Task: estimate the DFT-r2SCAN result for Lu₃NbO₇ [Pnma, No. 62].
Answer: atomic volume 12.7 Å3/atom

Q: What does DFT-PBEsol give for Ba3RhC3N3 [P63/m]?
A: The atomic volume is 21.1 Å3/atom.

Task: estimate the DFT-r2SCAN result for C₄H₁₄F₂CoN₂O₆ [P2₁/c, No. 14].
Answer: atomic volume 8.2 Å3/atom

Task: estimate the DFT (LDA) result for AgBa₄P [P2/m, No. 10].
Answer: atomic volume 43.4 Å3/atom